First-principles data

Compound, Symmetry, Theory, Result
GdNiB₅O₁₀, "P2₁/c, #14", r²SCAN+U, mean Bader charge (Gd) 2.27 e; mean Bader charge (Ni) 1.40 e; mean Bader charge (B) 2.43 e; mean Bader charge (O) -1.58 e
Cs₂Pb₂Ti₂O₇ (cesium lead titanium oxide), "P-3m1, #164", r2SCAN meta-GGA, mean Bader charge (Cs) 0.87 e; mean Bader charge (Pb) 1.25 e; mean Bader charge (Ti) 2.22 e; mean Bader charge (O) -1.24 e
AmOI, P4/nmm, r²SCAN+rVV10, mean Bader charge (Am) 1.97 e; mean Bader charge (O) -1.30 e; mean Bader charge (I) -0.67 e
C₇H₆N₆O₆, "P-1, #2", r²SCAN+rVV10, mean Bader charge (C) 0.50 e; mean Bader charge (H) 0.39 e; mean Bader charge (O) -0.49 e; mean Bader charge (N) -0.48 e